Computed values

With PBEsol+SOC, we obtain for BaIrGeO6 (space group P312) (remark: not the ground state) a density of states within about 0.2 eV of the Fermi energy of 0.448 states/eV per atom, a maximum local spin moment of 0.657 Bohr magnetons and a maximum absolute site-resolved orbital moment m_orb of 0.180 Bohr magnetons.

Calculations on In4GaP3Bi2 (space group Imm2) with AM05 yield a density of states within about 0.2 eV of the Fermi energy of 0.086 states/eV per atom.

With DFT (r2SCAN), we obtain for Ga4Ba (space group I4/mmm) a density of states within about 0.2 eV of the Fermi energy of 0.241 states/eV per atom, a direction-averaged ωp of 4.697 eV, a free-carrier plasma energy in the ab plane of 5.178 eV, an intraband plasma energy for polarisation parallel to the c axis of 3.543 eV, a direction-averaged ρλ of 20.30 10⁻¹⁶ Ω m² and a basal-plane ρλ of 17.23 10⁻¹⁶ Ω m².

Calculations on FePdCu2 (space group P4mm) with DFT (LDA) yield a density of states within about 0.2 eV of the Fermi energy of 0.656 states/eV per atom, a Fermi velocity averaged over the Fermi surface of 3.969 10⁵ m/s, a spin polarisation near the Fermi level of -46.21 % and a maximum local spin moment of 2.656 Bohr magnetons.

Calculations on NbTa3Si2 (space group Fmm2) (on the lattice of HfTa3Si2) with DFT (r2SCAN) yield a density of states within about 0.2 eV of the Fermi energy of 0.537 states/eV per atom and a direction-averaged ρλ of 17.82 10⁻¹⁶ Ω m².

With HISS, we obtain for Y2C electride a density of states within about 0.2 eV of the Fermi energy of 0.407 states/eV per atom and a Fermi velocity averaged over the Fermi surface of 2.033 10⁵ m/s.

With DFT (r2SCAN), we obtain for GaAlNSb (space group P3m1) a density of states within about 0.2 eV of the Fermi energy of 0.252 states/eV per atom.

Calculations on ordered GaSb0.75P0.25 (space group P-43m) with DFT-PBEsol yield a density of states within about 0.2 eV of the Fermi energy of 0.034 states/eV per atom.

Calculations on Ag3Si (space group P63/mmc) with hybrid DFT (HSE06) yield a density of states within about 0.2 eV of the Fermi energy of 0.223 states/eV per atom.

Calculations on VS2 (space group R3m) with DFT (LDA) yield a density of states within about 0.2 eV of the Fermi energy of 0.927 states/eV per atom, a Fermi velocity averaged over the Fermi surface of 2.296 10⁵ m/s and a maximum local spin moment of 0.000 Bohr magnetons.

With DFT (r2SCAN), we obtain for CdHfSc2C (space group P4/mmm) a density of states within about 0.2 eV of the Fermi energy of 0.452 states/eV per atom.

Calculations on MgGaZnTa (space group I-4m2) with hybrid DFT (HSE06) yield a density of states within about 0.2 eV of the Fermi energy of 0.689 states/eV per atom, a Fermi velocity averaged over the Fermi surface of 3.953 10⁵ m/s, a Voigt–Reuss–Hill shear modulus of 51.34 GPa, a modulus of elasticity (Hill average) of 133.0 GPa, a C11 of 160.6 GPa and a C12 of 65.61 GPa.

With DFT-PBEsol, we obtain for Sc2GeSe (space group P63/mmc) (at the lattice parameters of Sc2GeTe) a density of states within about 0.2 eV of the Fermi energy of 0.235 states/eV per atom.

Calculations on AlCuZn (space group Ama2) with GAM yield a density of states within about 0.2 eV of the Fermi energy of 0.159 states/eV per atom.

Calculations on Au2InSb (space group Pmmm) with DFT (r2SCAN) (remark: doubtful) yield a density of states within about 0.2 eV of the Fermi energy of 0.373 states/eV per atom.

Calculations on Fe3MoSi2 (space group P4/mmm) with SCAN yield a density of states within about 0.2 eV of the Fermi energy of 0.404 states/eV per atom.

Calculations on Ti6InGa (space group P-6m2) with HISS yield a density of states within about 0.2 eV of the Fermi energy of 0.317 states/eV per atom.

With DFT (r2SCAN), we obtain for Co2CdP2 (space group I4/mmm) (+1.5% biaxial strain parallel to (100)) a density of states within about 0.2 eV of the Fermi energy of 0.615 states/eV per atom, an energy relative to the unstrained structure of 4.632 meV per atom and a mean in-plane stress σ∥ (positive = tensile) of 3.682 GPa.

Calculations on Co3ScB (space group Pm-3m) with DFT (r2SCAN) yield a density of states within about 0.2 eV of the Fermi energy of 0.431 states/eV per atom, a spin polarisation near the Fermi level of -49.84 % and a maximum local spin moment of 0.564 Bohr magnetons.

With hybrid DFT (HSE06), we obtain for AlW3Ti4 (space group Pmmm) a density of states within about 0.2 eV of the Fermi energy of 0.781 states/eV per atom.

Calculations on PtMgSrGe2 (space group I-4m2) (+2.25% (001) biaxial strain, out-of-plane dimension fixed) with DFT (LDA) yield a density of states within about 0.2 eV of the Fermi energy of 0.380 states/eV per atom.

Calculations on InAl3P4 (space group I4/mmm) (on the lattice of InAl3As4) with AM05 yield a density of states within about 0.2 eV of the Fermi energy of 0.516 states/eV per atom.

Calculations on ordered GaAs0.5Sb0.5 (space group R-3m) (at the lattice parameters of Al2AsSb) with hybrid DFT (HSE06) yield a density of states within about 0.2 eV of the Fermi energy of 0.375 states/eV per atom and a Fermi velocity averaged over the Fermi surface of 10.86 10⁵ m/s.

Calculations on WRu3Co2 (space group P-6m2) with PBEsol+SOC yield a density of states within about 0.2 eV of the Fermi energy of 1.104 states/eV per atom, a maximum local spin moment of 1.153 Bohr magnetons and a maximum absolute site-resolved orbital moment m_orb of 0.070 Bohr magnetons.

With DFT (r2SCAN), we obtain for orthorhombic Cu2GeSe3 (+0.5% biaxial strain parallel to (010)) a density of states within about 0.2 eV of the Fermi energy of 0.134 states/eV per atom, an energy relative to the unstrained structure of 0.431 meV per atom and a mean in-plane stress σ∥ (positive = tensile) of 0.629 GPa.

With HSE12s, we obtain for Nb2SiP (space group P4mm) a density of states within about 0.2 eV of the Fermi energy of 0.395 states/eV per atom and a Fermi velocity averaged over the Fermi surface of 5.155 10⁵ m/s.

With optB86b-vdW, we obtain for SnAlW3Nb3 (space group R3) a density of states within about 0.2 eV of the Fermi energy of 0.547 states/eV per atom.

With hybrid DFT (HSE06), we obtain for ZnAgNiY (space group R3m) a density of states within about 0.2 eV of the Fermi energy of 0.467 states/eV per atom and a Fermi velocity averaged over the Fermi surface of 6.394 10⁵ m/s.

With rev-vdW-DF2, we obtain for MoSi (space group Pm-3m) a density of states within about 0.2 eV of the Fermi energy of 1.157 states/eV per atom and a Fermi velocity averaged over the Fermi surface of 4.538 10⁵ m/s.

Calculations on Sc2SbTe (space group R-3m) with DFT-PBEsol yield a density of states within about 0.2 eV of the Fermi energy of 0.508 states/eV per atom, a Fermi velocity averaged over the Fermi surface of 5.010 10⁵ m/s, a Voigt–Reuss–Hill shear modulus of 38.62 GPa, a modulus of elasticity (Hill average) of 97.82 GPa, a C11 of 119.2 GPa and a C12 of 37.83 GPa.

With DFT-PBEsol, we obtain for TaRh2Al3 (space group P4mm) (remark: doubtful: the average over energy may be far from the value at the Fermi level itself, and can even change the other way) a density of states within about 0.2 eV of the Fermi energy of 0.510 states/eV per atom.

With r²SCAN+SOC, we obtain for CsCd4Bi3 (space group P4/mmm) a density of states within about 0.2 eV of the Fermi energy of 0.119 states/eV per atom.